Al6As5Sb [C222] by r2SCAN meta-GGA => lattice constant a 5.757 Å, lattice constant b 17.29 Å, lattice constant c 5.759 Å
Zn6S2TeSe3 [P1] by Stillinger-Weber (force field) => volume 23 Å³ per atom
Te2O3F2 [P-1], P substituting for O (site 3 of 3), sublattice concentration 1/12 by rVV10 => net spin moment of the cell 1 μB, largest spin moment on one atom 0.496 μB
intermetallic BaIn [Cmcm], (001) slab, d_slab = 11.0 Å by DFT (PBEsol) => work function 2.6 eV